Computed values

Within r²SCAN, orthorhombic SrMgPd2In4 (Amm2, #38) is found to have a states at the Fermi level per eV per atom of its element (Sr 4d) of 0.25, a states at the Fermi level per eV per atom of its element (Pd 4d) of 0.14, a states at the Fermi level per eV per atom of its element (In 5s) of 0.044 and a states at the Fermi level per eV per atom of its element (In 5p) of 0.32.